First-principles data

gas-phase dissociation WF6(NHMe2)⁺ (in loosely held pieces) → WF5(NHMe2) + F⁺
functional: ωB97M-V//ωB97X-D3(BJ)
remark: not checked against measurements
dissociation energy (T = 0 K): 12.64 eV